1. p(2×2) asymmetric-dimer reconstruction of clean Si(100), C atom (bonded to 2 H and 2 C; 2.9 Å above the adsorbate-free surface's top heavy atom) of intact adsorbed BuSH, coverage 0.85 × 10¹⁴ cm⁻²: HSE06 ΔSCF on r2SCAN+rVV10 geometries (remark: its lab check passed, but had no case like this) core-level C 1s binding energy (from the vacuum level of the adsorbate-free surface, calibrated to one measured line) 290.17 eV